DFT results

## the reaction Ir(EtCp)(cod)(g) + 15 HCOOH(g) → Ir(s) + 30 CO(g) + 51/2 H2(g), cod: 1,5-cyclooctadiene
RPBE//rev-vdW-DF2 results
remark: this method missed its lab check, putting depositions too far uphill
electronic energy change of the reaction, ΔE: 31.83 eV
Δ_rG at 200 °C, p_i = 1 bar for every gas: -1.20 eV
Δ_rG at 300 °C, p_i = 1 bar for every gas: -6.70 eV
Δ_rG at 400 °C, p_i = 1 bar for every gas: -12.24 eV

## α-cristobalite SiO2(101) with 4.9 single silanols per nm², surface O atom (bonded to H and Si, and to Zr of the adsorbate; level with the adsorbate-free surface's top heavy atom) beside the adsorbed product of the step O-ZrCl3* + H2O → O-ZrCl2(OH)* + HCl (earlier: ZrCl4 binds at O-H and loses Cl as HCl), coverage 0.61 per nm²
r²SCAN on r²SCAN+rVV10 geometries results
remark: the product may have lower forms
Bader charge on O in the ground state: -1.45 e
final-state partial charge on O from Bader analysis, including the charge of the core hole: -1.03 e

## cleavage of the InH3–C2H4 bond in gas-phase InH3(C2H4)
ωB97M-V//ωB97X-D3(BJ) results
remark: not checked against measurements
bond strength (BDE, 0 K): 0.33 eV

## amorphous In-Ga-Zn-O (In:Ga:Zn = 2:2:1), O atom (bonded to 2 In and 1 Ga; 3.11 Å from the defect) at interstitial H (charge -1; as a hydroxyl; nearest metals In at 2.6 Å, In at 2.6 Å, In at 2.8 Å, Zn at 3.1 Å and In at 3.2 Å)
HSE06 on r²SCAN geometries results
remark: such values missed their lab check; a learned potential made the glass; metals trap two of the electrons, and in HSE06 such forms are almost never as stable as charge +1; includes a lasting rearrangement of the glass
¹⁷O C_Q: 3.65 MHz

## amorphous Si3N4 surface with 4.3 NH2 nm⁻² and 4.3 NH nm⁻², reaction N-H* + HfCp2Cl2 → N-Hf(C5H5)Cl2* + CpH (HfCp2Cl2 = dichlorobis(cyclopentadienyl)hafnium), surface cell area 1.16 nm²
HSE06-D3(BJ)//r²SCAN+rVV10 results
remark: r2SCAN+rVV10 missed its lab check on barriers; a higher saddle may lie on the way; its edge-sharing tetrahedra may be unusually reactive; one patch of a glass that a learned potential made; the slab has a lower form
transition-state energy referenced to the reactants at infinite separation: 0.62 eV

## wurtzite gallium nitride (space group P63mc), B(N) defect, charge state +4, off-site B (interstitial–vacancy-like), free-carrier scattering neglected, directionally averaged
HSE06 (partly with r²SCAN force constants) + T-matrix and Boltzmann transport results
remark: the same calculation in r2SCAN missed its lab check on dopants that give free carriers; the defect's scattering is probably a little low; rough, as it's largely extrapolated to long waves; from a small supercell, whose images affect the defect strongly; the force constants are rough
κ_L at 300 K with 1 × 10²¹ defects/cm³: 18.1 W/(m K)

## ZrO2 (polar orthorhombic, No. 29) doped with Sr and Mo on 3.12% and 3.12% of the cation sites respectively, relaxed lattice parameters and positions (zero stress), one Zr30SrMoO64 SQS, no configurational averaging
HSE06 results
mean static dielectric constant at fixed strain: 27.4
long-axis (a) static dielectric constant, strain-clamped: 21.7
static relative permittivity ε_r along the b axis at constant strain: 29.8
κ along the polar axis c (static, fixed strain): 30.5

## 2H-aluminum nitride, N(Al) defect, defect charge -2, total spin 1, approximate point group Cs
HSE06 results
remark: such values missed their lab check; not corrected for spin contamination; values under 150 MHz may be the supercell's
ZFS parameter D (spin-spin only): 36288 MHz
magnitude of the transverse zero-field splitting from dipolar spin-spin coupling alone: 43 MHz